the sublimation Al3(NMe2)3H6(s) → Al3(NMe2)3H6(g), molecular crystal, space group P21/c, 4 formula units per primitive cell
functional: rev-vdW-DF2
remark: this method missed its lab check on differences between like compounds; probably too high, as the crystal has no thermal expansion or disorder
sublimation entropy at 298 K and 1 bar: 189 J/(mol K)

sublimation 1/2 Al2(NEt2)2H4(s) → AlC4H12N(g), molecular solid, P21/c, 2 f.u. per primitive cell
functional: rev-vdW-DF2
remark: this method missed its lab check on differences between like compounds; probably too high, as the crystal has no thermal expansion or disorder; a very soft mode may overstate the entropy and pressure
sublimation entropy at 298 K and 1 bar: 209 J/(mol K)

the sublimation 1/2 Zn2(C5Me5)2(s) → ZnC10H15(g), molecular crystal, space group P-1, 2 formula units per primitive cell
functional: rev-vdW-DF2
remark: this method missed its lab check on differences between like compounds; probably too high, as the crystal has no thermal expansion or disorder; a very soft mode may overstate the entropy and pressure
sublimation entropy at 298 K and 1 bar: 229 J/(mol K)

solid Ga(hfac)3, molecular solid, space group: P21/c, formula units per primitive cell: 4, packing: hypothetical, from the Cr analog
functional: rev-vdW-DF2
remark: this method missed its lab check on differences between like compounds; probably too high, as the crystal has no thermal expansion or disorder; a very soft mode may overstate the entropy and pressure
sublimation entropy at 298 K and 1 bar: 319 J/(mol K)

solid Sn(dmae)2, molecular crystal, space group Aea2, 2 formula units per primitive cell
functional: rev-vdW-DF2
remark: this method missed its lab check on differences between like compounds; probably too high, as the crystal has no thermal expansion or disorder
sublimation entropy at 298 K and 1 bar: 193 J/(mol K)

solid Ga(C3H9As)Br3 (C3H9As has SMILES C[As](C)C), molecular crystal, space group P21/m, 2 formula units per primitive cell
functional: rev-vdW-DF2
remark: this method missed its lab check on differences between like compounds; probably too high, as the crystal has no thermal expansion or disorder
sublimation entropy at 298 K and 1 bar: 208 J/(mol K)

sublimation 1/2 Ta2(OiPr)8(OMe)2(s) → TaC13H31O5(g), molecular crystal, space group P-1, Z = 1 in the primitive cell
functional: rev-vdW-DF2
remark: this method missed its lab check on differences between like compounds; probably too high, as the crystal has no thermal expansion or disorder; a very soft mode may overstate the entropy and pressure
sublimation entropy at 298 K and 1 bar: 302 J/(mol K)

Si2I6(s), molecular solid, space group: Pnma, formula units per primitive cell: 4
functional: rev-vdW-DF2
remark: this method missed its lab check on differences between like compounds; probably too high, as the crystal has no thermal expansion or disorder
sublimation entropy at 298 K and 1 bar: 193 J/(mol K)

sublimation 1/2 Al2(C2H7N2)2(Me)4(s) → AlC4H13N2(g) (C2H7N2 has SMILES CN(C)[NH-]), molecular crystal (hypothetical), prototype: Ga analogue, space group: P-1, f.u. per primitive cell: 1
functional: rev-vdW-DF2
remark: this method missed its lab check on differences between like compounds; probably too high, as the crystal has no thermal expansion or disorder; a very soft mode may overstate the entropy and pressure
sublimation entropy at 298 K and 1 bar: 220 J/(mol K)

solid C6H20N4Si (SMILES CN(C)N[Si](C)(C)NN(C)C), molecular solid, P-1, 2 f.u. per primitive cell
functional: rev-vdW-DF2
remark: this method missed its lab check on differences between like compounds; probably too high, as the crystal has no thermal expansion or disorder; a very soft mode may overstate the entropy and pressure
sublimation entropy at 298 K and 1 bar: 247 J/(mol K)

solid Sn(StBu)4, molecular solid, P-421c, 2 f.u. per primitive cell
functional: rev-vdW-DF2
remark: this method missed its lab check on differences between like compounds; probably too high, as the crystal has no thermal expansion or disorder
sublimation entropy at 298 K and 1 bar: 241 J/(mol K)

solid Ga(BH4)(Me)2, crystal of discrete molecules, P212121, 4 f.u. per primitive cell
functional: rev-vdW-DF2
remark: this method missed its lab check on differences between like compounds; probably too high, as the crystal has no thermal expansion or disorder
sublimation entropy at 298 K and 1 bar: 184 J/(mol K)

Sc(C5H5)3(s), molecular crystal, space group P212121, 4 formula units per primitive cell, hypothetical packing copied from the Yb analogue
functional: rev-vdW-DF2
remark: this method missed its lab check on differences between like compounds; probably too high, as the crystal has no thermal expansion or disorder
sublimation entropy at 298 K and 1 bar: 201 J/(mol K)

solid Rh(hfac)(C2H4)2, molecular solid, space group: Pnma, formula units per primitive cell: 4
functional: rev-vdW-DF2
remark: this method missed its lab check on differences between like compounds; probably too high, as the crystal has no thermal expansion or disorder
sublimation entropy at 298 K and 1 bar: 224 J/(mol K)

the sublimation 1/2 Nb2Br10(s) → NbBr5(g), molecular crystal, space group P-1, 1 formula unit per primitive cell
functional: rev-vdW-DF2
remark: this method missed its lab check on differences between like compounds; probably too high, as the crystal has no thermal expansion or disorder
sublimation entropy at 298 K and 1 bar: 193 J/(mol K)

the sublimation Cu2(C10H21N2)2(s) → Cu2(C10H21N2)2(g) (C10H21N2 has SMILES CCC(C)N=C(C)[N-]C(C)CC), molecular crystal, space group C2/c, 2 formula units per primitive cell, an ordered model of a disordered crystal
functional: rev-vdW-DF2
remark: this method missed its lab check on differences between like compounds; probably too high, as the crystal has no thermal expansion or disorder; the crystal's structure is less sure, from a coarse mesh; a very soft mode may overstate the entropy and pressure
sublimation entropy at 298 K and 1 bar: 252 J/(mol K)

Rh4F20 sublimation, molecular solid, P21/c, 2 f.u. per primitive cell
functional: rev-vdW-DF2
remark: this method missed its lab check on differences between like compounds; probably too high, as the crystal has no thermal expansion or disorder; the crystal's vibrations may need more k-points; a free molecule has an imaginary mode; a free molecule's electronic state is unsure
sublimation entropy at 298 K and 1 bar: 251 J/(mol K)

WSF4 sublimation, chain structure, space group Pca21, 8 formula units per primitive cell
functional: rev-vdW-DF2
remark: this method missed its lab check on differences between like compounds; probably too high, as the crystal has no thermal expansion or disorder
sublimation entropy at 298 K and 1 bar: 175 J/(mol K)

Mo2(O2CCF3)4 sublimation to MoC4F6O4 vapor (per 1/2 mol of Mo2(O2CCF3)4), molecular crystal, space group P-1, Z = 1 in the primitive cell
functional: rev-vdW-DF2
remark: this method missed its lab check on differences between like compounds; probably too high, as the crystal has no thermal expansion or disorder; a very soft mode may overstate the entropy and pressure
sublimation entropy at 298 K and 1 bar: 277 J/(mol K)

solid Ni(C7H14NS2)2 (C7H14NS2 has SMILES CCCCN(CC)C(=S)[S-]), molecular solid, P21/c, 2 f.u. per primitive cell
functional: rev-vdW-DF2
remark: this method missed its lab check on differences between like compounds; probably too high, as the crystal has no thermal expansion or disorder; a very soft mode may overstate the entropy and pressure
sublimation entropy at 298 K and 1 bar: 309 J/(mol K)

solid Bi(OtBu)3, crystal of discrete molecules, P63, 6 f.u. per primitive cell
functional: rev-vdW-DF2
remark: this method missed its lab check on differences between like compounds; probably too high, as the crystal has no thermal expansion or disorder
sublimation entropy at 298 K and 1 bar: 244 J/(mol K)

solid Si6Cl12 (SMILES Cl[Si]1(Cl)[Si](Cl)(Cl)[Si](Cl)(Cl)[Si](Cl)(Cl)[Si](Cl)(Cl)[Si]1(Cl)Cl), molecular solid, C2/c, 2 f.u. per primitive cell
functional: rev-vdW-DF2
remark: this method missed its lab check on differences between like compounds; probably too high, as the crystal has no thermal expansion or disorder
sublimation entropy at 298 K and 1 bar: 209 J/(mol K)

sublimation 1/2 Ga2(C2H7N2)2H4(s) → GaC2H9N2(g) (C2H7N2 has SMILES CN(C)[NH-]), molecular crystal, space group Cc, 2 formula units per primitive cell
functional: rev-vdW-DF2
remark: this method missed its lab check on differences between like compounds; probably too high, as the crystal has no thermal expansion or disorder
sublimation entropy at 298 K and 1 bar: 208 J/(mol K)

solid C8H18Br4Si2 (SMILES CC(C)(C)[Si](Br)(Br)[Si](Br)(Br)C(C)(C)C), molecular crystal, space group P-1, Z = 1 in the primitive cell
functional: rev-vdW-DF2
remark: this method missed its lab check on differences between like compounds; probably too high, as the crystal has no thermal expansion or disorder; a very soft mode may overstate the entropy and pressure
sublimation entropy at 298 K and 1 bar: 209 J/(mol K)